{"formula": "Cs2MnSe2", "sg": "Ibam, orthorhombic", "case": "300 K", "xc": "r2SCAN+rVV10", "median free path (heat carriers) [nm]": 10, "median speed (heat carriers) [km/s]": 1.5, "median lifetime (heat carriers) [ps]": 5.5}
{"formula": "ZnAl2S4", "sg": "Fd-3m, cubic", "case": "300 K", "xc": "r2SCAN", "median free path (heat carriers) [nm]": 120, "median speed (heat carriers) [km/s]": 3.8, "median lifetime (heat carriers) [ps]": 27}
{"formula": "CaLa2Se4", "sg": "I-42d, tetragonal", "case": "300 K", "xc": "r2SCAN+rVV10", "median free path (heat carriers) [nm]": 13, "median speed (heat carriers) [km/s]": 2.1, "median lifetime (heat carriers) [ps]": 5.4}
{"formula": "RbAs", "sg": "P212121, orthorhombic", "case": "300 K", "xc": "r2SCAN+rVV10", "median free path (heat carriers) [nm]": 7.2, "median speed (heat carriers) [km/s]": 1.1, "median lifetime (heat carriers) [ps]": 5.8}